First-principles data

formula & functional & remark & result \\
\hline
Co(CH3N(CH3)CH2CHN(CH3)CH3)Cl2 adsorbed on Si-terminated CoSi2(111) & rev-vdW-DF2 & a bond is so stretched that an adsorbate may be little more than its pieces; some starts fell apart, so it may be short-lived & d(Co_ads–Si_surf), shortest 2.44 Å; nearest-neighbour distance from adsorbate Co to surface Co 2.66 Å; d(C_ads–Si_surf), shortest 1.95 Å; d(N_ads–Si_surf), shortest 2.09 Å; d(Cl_ads–Si_surf), shortest 2.21 Å; maximum C-N bond length within the adsorbate 1.53 Å \\
CoH adsorbed on Co/Si-terminated CoSi(100) & rev-vdW-DF2 & - & d(Co_ads–Si_surf), shortest 2.16 Å; nearest-neighbour distance from adsorbate Co to surface Co 2.54 Å; d(H_ads–Co_surf), shortest 1.62 Å; internal Co-H bond length of the adsorbate 1.72 Å \\